Calculated properties

Within r2SCAN+U, Mg₃Fe₃O₈ in Imm2, orthorhombic is found to have a largest atomic moment of 3.79 μB, a magnetisation of 0.32 T, a size of the spin polarisation at Fermi level of 100 % and a lead of parallel spins over the best other order of -113 meV per magnetic atom.